Simulation summary

- HfO<sub>2</sub> (Pca2<sub>1</sub>), Ti-Zr pair (Ti<sub>Hf</sub>–Zr<sub>Hf</sub>), charge +1, spin 1/2, about C1 symmetry, nucleus: Ti with 7 O at 1.88 to 2.27 Å, part of the defect, 2.15 Å from the atom with the most spin: DD-PBE0 on HSE06 geometries (remark: a lower, rearranged state exists; the electron may be partly the host's own) net spin on the atom (in its Voronoi cell) -0.036 electrons